First-principles data

RPBE//rev-vdW-DF2 gives Mo(NH)(PF<sub>3</sub>)<sub>2</sub>* → Mo(PF<sub>3</sub>)<sub>2</sub>* + NH* on the Mo/N-terminated β-Mo<sub>2</sub>N(001) surface (remark: this method puts whole depositions too far uphill) a reaction energy (each species adsorbed separately) of 0.37 eV.
PBEsol ΔSCF on r2SCAN+rVV10 geometries gives an Al atom (in C3H9Al; bonded to 3 C, and to O of the surface) of the adsorbed product of the step O-SiMe3* + Al2Me6 → O-Al2Me5* + SiMe4 (earlier: SiMe3(NMe2) binds at O-H and loses NMe2 as HNMe2) on α-cristobalite SiO<sub>2</sub>(101) surface with 4.9 single silanol groups per nm² (θ = 0.61 nm⁻²) (remark: its lab check passed, but had no case like this; its calibration, in a metal, may not carry over; the product may have lower forms) a core-level Al 2p3/2 binding energy (from the vacuum level of the adsorbate-free surface, calibrated to one measured line) of 78.73 eV.
r2SCAN ΔSCF gives an In atom (with a share of the trapped electrons; neighbours O at 2.16, 2.17, 2.19 and 2.23 Å; nearest metal In at 2.81 Å; 1.52 Å from the defect) at an O vacancy (charge 0; the missing O was bonded to 3 In and 1 Zn; nearest metals In at 1.5 Å, In at 2.0 Å, In at 2.4 Å, Zn at 2.5 Å and Zn at 3.1 Å) in amorphous-phase InGaZnO<sub>4</sub> (remark: not checked against measurements; a learned potential made the glass) a core-level In 3d binding-energy shift (relative to its element's mean in the defect-free film) of -0.07 eV.
r2SCAN + Boltzmann transport with a constant relaxation time predicts that C14 Os<sub>2</sub>Y in P6<sub>3</sub>/mmc (crystal structure from r2SCAN) (remark: this method missed its lab check on Hall coefficients for a constant mean free path; a component's sign depends on the scattering that is assumed) has an ordinary weak-field Hall coefficient at 295 K (negative if electron-like) (field along a) of 2.30 ×10⁻¹⁰ m³/C, an ordinary weak-field Hall coefficient at 295 K (negative if electron-like) (field along c) of -2.04 ×10⁻¹⁰ m³/C and an ordinary weak-field Hall coefficient at 295 K (negative if electron-like) (averaged over directions) of 0.850 ×10⁻¹⁰ m³/C.